Computed values

Compound & Symmetry & Case & Theory & Work function Φ [eV] \\
\hline
WMo2(10-10) & P-3m1 & 7.7 Å thick film & LDA & 4.1 \\